First-principles data

amorphous SiO2 with 4.1 OH per 100 Å² of surface, reaction O-H* + Ru(EtCp)2 → O-Ru(EtCp)* + EtCpH (Ru(EtCp)2 = bis(ethylcyclopentadienyl)ruthenium) at a full inhibitor layer of benzotriazole (bound by benzotriazole + OH* → C6H4N3* + H2O; 2.1 per nm²), less one molecule per cell,, lateral cell area 1.45 nm², under 10 Pa of gas by transition-state theory on optB88-vdW//r2SCAN+rVV10 (remark: not checked against measurements; one patch of a glass that a learned potential made; the reference layer relaxed to a lower form; the slab has a lower form; with estimated vibrations) -> log10(k_des/s⁻¹) of the gaseous product at 250 °C 4.5, log10 of the reactive sticking coefficient at 250 °C -11.4